tetragonal ordered Nb0.125Ta0.875 (space group P4/mmm, tetragonal) by PBEsol+DMFT => largest long-lived d-shell local moment in the paramagnetic state 0.139 μB, maximum short-time (τ = 0) d-shell moment 1.732 μB, mass enhancement factor 1.015
rhombohedral Sc4CuZnGa2 (space group R-3m, rhombohedral) by PET-OMat-S (machine-learned potential) => stiffness matrix element C44 34.86 GPa, ν_VRH 0.288, polycrystalline longitudinal sound velocity 5.176 km/s, vt (polycrystal) 2.825 km/s, ΘD (elastic) 354.8 K
tetragonal Ta2Ru2Al (space group P4/mbm, tetragonal) by DFT-r2SCAN => mass density 11.91 g/cm3, avg. NN distance rNN 2.638 angstrom, unit cell dimension a 7.339 angstrom, c-axis lattice parameter 3.060 angstrom, mean bond length between the Ru site and its 9 nearest neighbours 2.715 angstrom
Cu2FeAlO4 (space group P-3m1), +2% biaxial strain in the (10-10) plane by DFT-PBEsol => V/N 10 Å3/atom
cubic Ti (space group Fd-3m, cubic) by r2SCAN+SOC => electronic DOS in a window of about ±0.2 eV centered on the Fermi energy 0.854 states/eV per atom, max. atomic spin moment ms 0.976 μB, largest orbital moment magnitude on any atom 0.013 μB
orthorhombic Zn2CdSe3 (space group Cmc21, orthorhombic) by DFT-r2SCAN => V/N 25 Å3/atom
tetragonal CdMnSi (space group P4/nmm, tetragonal) by PBEsol+SOC (remark: not the ground state) => electronic DOS in a window of about ±0.2 eV centered on the Fermi energy 0.755 states/eV per atom, max. atomic spin moment ms 2.232 μB, largest orbital moment magnitude on any atom 0.017 μB
hexagonal CaAuBi (space group P63mc, hexagonal), +3% biaxial (0001) strain at constant perpendicular cell length by DFT-r2SCAN => avg. NN distance rNN 3.039 angstrom, min. Au–1NN distance 2.992 angstrom, largest Au–ligand distance in the first coordination shell 3.132 angstrom